DFT results

[r2SCAN+rVV10 shifted to the HSE06 gap] triclinic C₁₀H₅F₃N₄S in No. 2: Abbe number V_d = 9.6
[r2SCAN shifted to the HSE06 gap] monoclinic zinc platinum fluoride ZnPtF₅ in No. 15: Abbe number V_d = 3.3
[r2SCAN+rVV10 shifted to the HSE06 gap] rhombohedral AtBr₂Rb in No. 166: Abbe number V_d = 14
[r2SCAN+rVV10 shifted to the HSE06 gap] monoclinic C₁₂H₁₂B₂F₄N₄O in No. 4: Abbe number V_d = 5.2
[r2SCAN+rVV10 shifted to the HSE06 gap] triclinic C₂₄H₂₄N₁₀O₈Zn in No. 2: Abbe number V_d = 11
[r2SCAN+rVV10 shifted to the HSE06 gap] C21H15ClO in Cc: Abbe number V_d = 5.3
[r2SCAN+rVV10 shifted to the HSE06 gap] C17H17ClN2O2 in Pc: Abbe number V_d = 6.4
[r2SCAN+rVV10 shifted to the HSE06 gap] tetragonal BrFK in No. 139: Abbe number V_d = 20
[r2SCAN+rVV10 shifted to the HSE06 gap] triclinic C₁₃H₁₀N₄O in No. 2: Abbe number V_d = 7.1
[r2SCAN+rVV10 shifted to the HSE06 gap] monoclinic C₁₁H₉BrO₄ in No. 4: Abbe number V_d = 5.8
[r2SCAN+rVV10 shifted to the HSE06 gap] triclinic calcium bromide CaBr₄ in No. 2: Abbe number V_d = 7.5
[r2SCAN shifted to the HSE06 gap] monoclinic LiN₃ (lithium azide) in No. 12: Abbe number V_d = 31
[r2SCAN+rVV10 shifted to the HSE06 gap] triclinic C₃₄H₃₀O₈ in No. 2: Abbe number V_d = 4.9
[r2SCAN+rVV10 shifted to the HSE06 gap] triclinic C₂₆H₆F₁₀N₂ in No. 2: Abbe number V_d = 9.5
[r2SCAN+rVV10 shifted to the HSE06 gap] triclinic C₁₁H₁₇N₃O₄S in No. 2: Abbe number V_d = 10
[r2SCAN+rVV10 shifted to the HSE06 gap] monoclinic C₁₀H₁₂Cl₂O₄ in No. 14: Abbe number V_d = 13
[r2SCAN+rVV10 shifted to the HSE06 gap] monoclinic C₁₆H₁₂ in No. 14: Abbe number V_d = 9.6
[r2SCAN+rVV10 shifted to the HSE06 gap] monoclinic C₁₃H₁₀O₄S₂ in No. 11: Abbe number V_d = 9.5
[r2SCAN+rVV10 shifted to the HSE06 gap] triclinic C₂₁H₁₅NS₂ in No. 2: Abbe number V_d = 5.4
[r2SCAN+rVV10 shifted to the HSE06 gap] C14H14Cl2HgN2O in P-1: Abbe number V_d = 5.7
[r2SCAN shifted to the HSE06 gap] rhombohedral CsF₃ (cesium trifluoride) in No. 166: Abbe number V_d = 14
[r2SCAN+rVV10 shifted to the HSE06 gap] triclinic C₁₁H₁₁BF₂O₃S in No. 2: Abbe number V_d = 6.2
[r2SCAN+rVV10 shifted to the HSE06 gap] C7H9ClN4O4S in P-1: Abbe number V_d = 5.9
[r2SCAN+rVV10 shifted to the HSE06 gap] C12H17N3O3 in P-1: Abbe number V_d = 3.9
[r2SCAN+rVV10 shifted to the HSE06 gap] triclinic C₁₅H₉Cl₂NO₃ in No. 2: Abbe number V_d = 7.0
[r2SCAN shifted to the HSE06 gap] rhombohedral barium fluoride BaF₃ in No. 166: Abbe number V_d = 3.6
[r2SCAN+rVV10 shifted to the HSE06 gap] triclinic C₁₂H₁₄O₂ in No. 2: Abbe number V_d = 8.1
[r2SCAN shifted to the HSE06 gap] monoclinic NaO₂S in No. 13: Abbe number V_d = 11